[r2SCAN meta-GGA] RaIrPtSe6 [P312]: enthalpy of formation = -0.55 eV per atom
[HSE06 hybrid DFT] FrPbCO3F [P-6m2], (11-20) slab, 13.5 Å film (remark: doubtful: the cells may differ in a second way, such as a distortion that only some of them made, so their differences needn't come from the stated change): γ_surf = 0.15 J m⁻²
[DFT (PBEsol)] IrPtNi3Al5 intermetallic [P4mm], (110) slab, 4.1 Å film: density of states within about 0.2 eV of the Fermi energy = 0.593 states/eV per atom
[DFT (PBEsol)] PdPbF6 (palladium lead fluoride) [R-3m]: enthalpy of formation = -1.73 eV per atom